| Compound | Symmetry | Method | Result |
|---|---|---|---|
| hexagonal AgPd$_{6}$Ni$_{2}$ | P-6m2, hexagonal | r2SCAN meta-GGA | net magnetic moment μ 0.00 μB/atom |
| tetragonal VNbO$_{4}$ | I4$_{1}$md, tetragonal | r2SCAN+U shifted to the HSE06 gap | ordinary index n$_{o}$ at 589 nm (E ⊥ c) 2.63; refractive index for 589 nm light polarised parallel to the c-axis 2.56 |